[r²SCAN ΔSCF on r²SCAN+rVV10 geometries] clean C54 TiSi2(001) surface, C atom (bonded to 3 H and N) of intact adsorbed MeNH2, coverage 0.64 per nm² (remark: not checked against measurements; the thin slab distorts; the surface is metastable, as it has a lower form): core-level C 1s binding-energy shift (relative to C bonded to 3 H and N in gaseous MeNH2, after adding the adsorbate-free surface's work function) = -1.14 eV, initial-state part of the C 1s shift (relative to C bonded to 3 H and N in gaseous MeNH2, after adding the adsorbate-free surface's work function) = 1.22 eV, final-state (screening) part of the C 1s shift (relative to C bonded to 3 H and N in gaseous MeNH2, after adding the adsorbate-free surface's work function) = -2.36 eV